Crystal  Space group  Case  Functional  Remark  Result
clean RuAl(110) surface  -  surface Al atom (bonded to 6 Ru and 3 Al, and to O of the adsorbate; level with the adsorbate-free surface's top heavy atom) beside intact adsorbed OH, coverage 1.00 × 10¹⁴ cm⁻²  RPBE ΔSCF on r²SCAN+rVV10 geometries  its lab check passed, but had no case like this; its calibration, in a metal, may not carry over  core-level Al 2p3/2 binding energy (from the Fermi level, calibrated to one measured line) 72.38 eV
copper (Cu)  No. 225  W substituting for Cu at the unstable stacking fault for 1/6[11-2] slip on (111)  PBEsol on r²SCAN geometries  not checked against measurements  segregation energy (on the site nearest the fault plane, negative if bound) 0.000 eV; segregation energy (on the lowest site near the fault, negative if bound) -0.009 eV
dihafnium silicide (Hf2Si)  No. 140  0.2 at.% Hf-rich  PBEsol + transition-state theory with r²SCAN vibrations  the same calculation in r2SCAN missed its lab check on diffusion in compounds; a lower path may exist  Arrhenius activation energy at 300 °C of the net-transport (not tracer) diffusivity of Si (along c) 2.12 eV; log10 of the net-transport (not tracer) diffusivity of Si in cm²/s at 100 °C (along c) -31.2; log10 of the net-transport (not tracer) diffusivity of Si in cm²/s at 300 °C (along c) -21.2; log10 of the net-transport (not tracer) diffusivity of Si in cm²/s at 400 °C (along c) -18.5
elementary step SiI2OH* → SiI2* + OH* on the Ru/Si-terminated (110) surface of RuSi in the CsCl structure type  -  -  harmonic transition-state theory on r²SCAN+rVV10//rev-vdW-DF2  the same calculation in rev-vdW-DF2 missed its lab check on barriers  log10 of the forward rate constant in s⁻¹ (200 °C) -2.6; log10 of the forward rate constant in s⁻¹ (300 °C) 0.0; log10 of the forward rate constant in s⁻¹ (400 °C) 1.9; log10 of the backward rate constant in s⁻¹ (300 °C, per site at unit coverages) 12.0
β-Si3N4  P63/m  As on N's site, charge +1, spin 1/2, on the N site with 3 Si at a mean 1.73 Å, about C3h symmetry, nucleus: As with 3 Si at 2.18 Å, part of the defect and with the most spin  PBEsol on HSE06 geometries  this charge is never the stable one  quadrupole coupling eQVzz/h of ⁷⁵As 168 MHz; net spin on the atom (in its Voronoi cell) 0.545 electrons
the reaction SiH3N(CH3)2* → N(CH3)2* + SiH3* on Ni/Si-terminated NiSi(111) precovered with 2.6 Si per nm²  -  1.16 nm² cell  rev-vdW-DF2  this method missed its lab check on clean surfaces' barriers  activation barrier from the adsorbed reactant 0.37 eV; energy of the transition state relative to the gas-phase reactant -0.53 eV; energy of the transition state less that on the clean surface, both relative to the gas 0.81 eV
CH4* dissociation to CH3* + H* on CH/Ru(0001) with 13.8 CH species/nm²  -  cell cross-section 1.02 nm^2  r²SCAN+rVV10//rev-vdW-DF2  not checked against measurements  reaction energy (each species adsorbed separately) 1.55 eV
the gas-phase dissociative electron attachment e⁻ + Sc(SiH3)Cl2 → ScCl2⁻ + SiH3  -  -  B2GP-PLYP-D3(BJ)//ωB97X-D3(BJ)  not checked against measurements  thermochemical threshold energy at 0 K 0.90 eV
nitrogen incorporated in place of oxygen in an amorphous In-Zn-O network (In-to-Zn ratio of 2 to 1)  -  O site whose first shell was In at 2.05, 2.10, 2.20 and 2.34 Å, electron chemical potential at the CBM, atomic chemical potentials set by ½N2 and ½O2  HSE06  a learned potential made the glass; not checked against measurements, and a related check on crystals missed; one site in one model  formation energy (charge +1) 4.69 eV; formation energy (charge -1) 5.26 eV
gas-phase reaction SiH3(OEt) → SiH3 + OEt  -  -  a collision-limit estimate on r²SCAN-D4//PBE0-D3(BJ)  not checked against measurements  log10 of an upper bound on the high-pressure rate constant in s⁻¹ (200 °C) -27.7; log10 of an upper bound on the high-pressure rate constant in s⁻¹ (300 °C) -19.5; log10 of an upper bound on the high-pressure rate constant in s⁻¹ (400 °C) -13.8
Al(N(CH3)2)2(acac) on Al/Rh-terminated RhAl(110)  -  acac: acetylacetonate  detailed balance with unit sticking on r²SCAN+rVV10//rev-vdW-DF2  the same calculation in rev-vdW-DF2 missed its lab check on binding energies  log10 of the desorption rate constant in s⁻¹ (200 °C) -5.9; log10 of the desorption rate constant in s⁻¹ (300 °C) -0.9; log10 of the desorption rate constant in s⁻¹ (400 °C) 2.5
CH3CCHC(CH3)O/Al3Sc(111) with mixed Al/Sc termination  -  -  rev-vdW-DF2  -  C-O bond length within the adsorbate 1.38 Å
TiSi2  Fddd  free-standing 2.98 nm thick (001) film, with a the shortest axis and c the longest, 14 atomic layers  RPBE on rescaled r²SCAN geometries  this method missed its lab check on elements' work functions  work function 3.51 eV
wurtzite Al0.75Sc0.25N with 12.5% Mg on the cation sublattice compensated by V_N on 4.17% of N sites  -  fully relaxed, single Al30Sc12Mg6N46 SQS  r²SCAN+rVV10  this method missed its lab check  optical permittivity perpendicular to c 4.93; optical permittivity along c 5.20
c-indium oxide  -  Li_i, each chemical potential set to the energy per atom of the pure element  r²SCAN with HSE06 band edges  a lower state may be missing; not checked against measurements  formation energy with Fermi level in mid gap -2.46 eV; most stable charge with Fermi level in mid gap 1 e
SiO2-on-silicon system with (111) substrate orientation  -  O atom (bonded to 2 Si at 1.61 to 1.65 Å with an angle of 152°; 4.2 Å from the defect's centre; 0.9 Å into the amorphous SiO2 from the interface) at interstitial H (charge -1; 0.6 Å into the amorphous SiO2 from the interface) in a stack  HSE06 ΔSCF  atoms' shifts narrowly missed their lab check; one small model of the interface; a lower structure may be missing  core-level O 1s binding-energy shift (relative to the mean line inside the amorphous SiO2 without the defect) -1.39 eV
gaseous B2H6  -  name: diborane  ωB97X-D3(BJ)  -  Hirshfeld charge on each B atom 0.06 e; least positive Hirshfeld charge on one H atom -0.05 e; most positive Hirshfeld charge on one H atom 0.03 e
ZrCl3⁺ formation from gas-phase ZrFCl3 (e⁻ + ZrFCl3 → ZrCl3⁺ + F + 2e⁻)  -  -  r²SCAN-D4//ωB97X-D3(BJ)  not checked against measurements  thermochemical threshold energy at 0 K 14.30 eV
one tin atom incorporated in delta-phase Ni2Si at the silicon lattice site 0.6 Å below the (100) surface terminated by nickel  -  lattice constants ordered b < a < c, tin displaced from the site upon relaxation  rev-vdW-DF2  this method missed its lab check on pure metals  segregation energy (from the like site 3.5 Å deep, negative if this site is favored) -1.31 eV
Ge(110) surface with Cl termination  -  reaction SiCl2(g) + Cl* → SiCl3* (insertion in a surface bond) at a surface Ge atom, periodic surface cell, 1.36 nm²  rev-vdW-DF2//r²SCAN+rVV10  not checked against measurements; includes the strain of a crowded layer  activation barrier (from the adsorbed state) 0.45 eV; transition-state energy (relative to the separated reactants) 0.01 eV; reverse barrier 1.66 eV; overall barrier (largest rise from any state to a later one) 0.45 eV
gaseous BCl2(dmae)  -  dmae: 2-dimethylaminoethoxo  PBE0-D3(BJ)  -  dipole moment 6.95 D; HOMO energy -7.59 eV; calculated HOMO-LUMO gap 7.07 eV; zero-point energy 406.0 kJ/mol; standard entropy at 298 K 404 J/(mol K); harmonic wavenumber of the strongest infrared band 1166 cm-1
amorphous InGaZnO4 quenched at 270 K/ps  -  Zn atom (bonded to 3 O; to 4 O without the defect; 2.53 Å from the defect) at an O vacancy holding two H (charge +2; as one H on metal and a hydroxyl; the missing O was bonded to 3 Zn; nearest metals Zn at 1.8 Å, Zn at 2.2 Å, Zn at 2.5 Å, Zn at 3.2 Å and In at 3.7 Å)  HSE06 on r²SCAN geometries  such values missed their lab check; a learned potential made the glass  quadrupole coupling C_Q of ⁶⁷Zn 45.9 MHz
anation of aqueous [MoF(H2O)5]²⁺ by F⁻ yielding [MoF2(H2O)4]⁺ + H2O  -  -  ωB97M-V/C-PCM//B3LYP-D4 with no outer waters  the same calculation in ωB97M-V/SMD missed its lab check  log10 of the binding constant at 25 °C 23.4
zirconia (ZrO2)  No. 29  Se_O, 4a Wyckoff site, 3 Zr + 1 O neighbours at a mean 2.23 Å, growth conditions most favourable to the defect, Δμ_Se = -1.51 eV, Δμ_O = -4.73 eV  r²SCAN with HSE06 band edges  not checked against measurements  formation energy with Fermi level at valence band top (charge +3) -1.80 eV; formation energy with Fermi level at valence band top (charge +2) -0.80 eV; formation energy with Fermi level at valence band top (charge +1) 1.38 eV; formation energy with Fermi level at valence band top (charge 0) 3.28 eV; formation energy with Fermi level in mid gap 3.28 eV